First-principles data

formula & symmetry & method & lowest zone-centre optic mode frequency (negative when imaginary) [cm⁻¹] \\
\hline
PbTaSbO₆ & F4̄3m & SevenNet-0+D3(BJ) (machine-learned potential) & -82.39 \\